Calculated properties

TiMn4Al3 (P4/mmm, tetragonal) was studied in r²SCAN, where its shortest Mn–Al distance equals 2.63 Å and its shortest Ti–Mn distance equals 2.65 Å.
Sc3Te4 (Pbam) was studied in r2SCAN+rVV10, where its shortest Sc–Te distance equals 2.90 Å.
Within r²SCAN, CaAu2Ga2 (I4/mmm, tetragonal) is found to have a NN Ga–Ga separation of 2.49 Å, a shortest Au–Ga distance of 2.59 Å and a shortest Ca–Au distance of 3.39 Å.
Within r²SCAN, ZnSnP2O7 (P-1, triclinic) is found to have a shortest P–O distance of 1.51 Å, a shortest Zn–O distance of 1.92 Å and a shortest Sn–O distance of 2.11 Å.
Within r²SCAN, MgRu2Si (Fm-3m) is found to have a shortest Mg–Ru distance of 2.58 Å and a shortest Ru–Si distance of 2.58 Å.
Within r²SCAN, RbMnH4 (C2/m, monoclinic) is found to have a shortest Mn–H distance of 1.72 Å and a shortest Rb–H distance of 2.84 Å.
Within r2SCAN+rVV10, CsKSiSe3 (C2/m, monoclinic) is found to have a shortest Si–Se distance of 2.21 Å, a shortest K–Se distance of 3.25 Å and a shortest Cs–Se distance of 3.55 Å.
Within r²SCAN, Pt8GeSi2 (C2/m) is found to have a shortest Pt–Si distance of 2.41 Å and a shortest Pt–Ge distance of 2.47 Å.